Calculated properties

Task: estimate the r2SCAN+rVV10 result for SiGeSeTe in SnS-type monolayer form, Si and Se up, Ge and Te down (fixed-cell uniform switching path, s the path length in the coordinates of every atom) (remark: not checked against measurements; the gap closes away from the polar form, so it's sensitive to the k-mesh).
Answer: energy at reaction coordinate s = 1.43 Å with respect to the initial structure 247.7 meV per 4-atom cell, energy at reaction coordinate s = 1.64 Å with respect to the initial structure 71.9 meV per 4-atom cell and energy at reaction coordinate s = 1.84 Å with respect to the initial structure 0.0 meV per 4-atom cell